Simulation summary

Calculations on Zr2Si (space group P-62m) with HSE06 yield a formation energy of -0.82 eV per atom. Experimentally, Zr2Si (tetragonal, I4/mcm) has a formation enthalpy of -208.5 kJ/mol. With r2SCAN, we obtain for Cd3ZnMgSTe4 (space group Cc) a formation energy of -0.71 eV per atom. Calculations on SnS (space group Cmc21) with rVV10 yield a formation energy of -0.62 eV per atom. In experiments on SnS (herzenbergite, Pnma), the formation enthalpy is -24 kcal/mol. With optPBE-vdW, we obtain for GaAsO4 (space group C2221) (remark: doubtful: it includes the strain energy of another functional's geometry) a formation energy of -1.55 eV per atom. Experiment gives GaAsO4 (P3121) a formation enthalpy of -240.6 kcal/mol (298 K). With PBEsol, we obtain for Na4H4ClF7 (space group Cm) a formation energy of -2.14 eV per atom. Calculations on ScSrSb (space group P4/nmm) with PET-OMat-S (machine-learned potential) yield a formation energy of -0.77 eV per atom. Calculations on PtIrTiMg (space group I-4m2) with WC (remark: doubtful: it includes the strain energy of another functional's geometry) yield a formation energy of -0.79 eV per atom. Calculations on BaIn6AlGa (space group P4mm) with r2SCAN yield a formation energy of -0.17 eV per atom. With BEEF-vdW, we obtain for Y5LaAs5P (space group Cm) (remark: doubtful: it includes the strain energy of another functional's geometry) a formation energy of -1.55 eV per atom. Calculations on AuPdPt2Mg4 (space group R-3m) with HSE06 (remark: doubtful: it includes the strain energy of another functional's geometry) yield a formation energy of -0.83 eV per atom. Calculations on MgAgInS3 (space group Cm) with LDA (remark: doubtful: it includes the strain energy of another functional's geometry) yield a formation energy of -0.81 eV per atom. Calculations on MoHf2Si2 (space group P4/mbm) with PET-OMat-S (machine-learned potential) yield a formation energy of -0.77 eV per atom.